Simulation summary

ωB97M-V/C-PCM//B3LYP-D4 predicts that the aqueous cleavage of the Sn-O bond of Sn(OH)3-OSn(OH)2CH3 (a cluster model of a tin-oxo resist) by acid hydrolysis with H3O⁺ (3 further explicit waters, etchant at 1 mol/L, hydrolysis) (remark: this method missed its lab check; the metal has fewer neighbors than in many solids, so may react far more easily than its film; the metal may hold too few waters; ωB97M-V's barriers on metals are below measured ones; forms with a further bridge, which can be much lower, were left out) has a ΔG‡(25 °C, largest rise from reactants or any earlier minimum) of 60.3 kJ mol⁻¹ and a per-bond log10 TST rate (rate in s⁻¹) for 1 M etchant at T = 25 °C of 2.2.
LC-ωPBE-D3(BJ)/SMD//B3LYP-D4 predicts that the aqueous GeH2(SiH3)-SiH3 + H2F3⁻ reaction (Ge–Si cleavage, SiGe cluster model) (direct reaction in 1 M etchant without forming an adduct, 3 extra explicit solvent waters) (remark: this method missed its lab check; ωB97M-V's barriers for Ge and SiGe are far above those from measured etch rates) has a ΔG‡(25 °C, largest rise from reactants or any earlier minimum) of 181.5 kJ mol⁻¹ and a per-bond log10 TST rate (rate in s⁻¹) for 1 M etchant at T = 25 °C of -19.0.
PBE0-D3(BJ)/SMD//B3LYP-D4 predicts that the aqueous oxidation of the Ge-H bond of GeH(SiH3)(OH)-H (a cluster model of SiGe) by HO2⁻ (3 further explicit waters, etchant at 1 mol/L, an alternative to the lowest path found, one-step oxidation) (remark: this method missed its lab check; ωB97M-V's barriers for Ge and SiGe are far above those from measured etch rates) has a ΔG‡(25 °C, largest rise from reactants or any earlier minimum) of 107.5 kJ mol⁻¹.
ωB97M-V/C-PCM//B3LYP-D4 predicts that the aqueous oxidation of the Ge-H bond of GeH(GeH3)F-H (a cluster model of germanium) by H2O2 (3 further explicit waters, etchant at 1 mol/L, multistep oxidation) (remark: this method missed its lab check; probably too high, as this functional overestimates saddles with a long O-O bond; ωB97M-V's barriers for Ge and SiGe are far above those from measured etch rates) has a ΔG‡(25 °C, largest rise from reactants or any earlier minimum) of 153.7 kJ mol⁻¹ and a per-bond log10 TST rate (rate in s⁻¹) for 1 M etchant at T = 25 °C of -14.1.